The (10-10) surface of Cu2YbLiP2 [P-3m1] (10.2-Å-thick slab) was studied in SevenNet-0 (machine-learned potential), where its surface energy equals 1.28 J/m2.

Within PBEsol, the (101) surface of Ga4CuY5 [P4/mmm] (13.7-Å-thick slab) is found to have a surface energy of 1.39 J/m2.

Within r2SCAN, the (001) surface of Ga2PtCa [Cmcm] (6.9-Å-thick slab) is found to have a surface energy of 1.10 J/m2.

Within MACE-MPA-0 (machine-learned potential), the (010) surface of Ba3Cu2O5 [Immm] (8.1 Å film) is found to have a surface energy of 0.54 J/m2.

Within r²SCAN+rVV10, the (100) surface of Nb2SnBaO8 [C2/m] (9.0-Å-thick slab) is found to have a surface energy of 1.75 J/m2.

The (001) surface of Pd2Te [I4/mmm] (4.1-Å-thick slab) was studied in HSE06 (remark: doubtful: it includes the strain energy of another functional's geometry), where its surface energy equals 1.12 J/m2.

The (101) surface of ReLa2O5 [I4/m] (9.9-Å-thick slab) was studied in vdW-DF2 (remark: doubtful: it includes the strain energy of another functional's geometry), where its surface energy equals 1.20 J/m2.

Within r2SCAN, the (110) surface of Zr3Sr2O8 [C2/m] (5.6-Å-thick slab) is found to have a surface energy of 1.08 J/m2.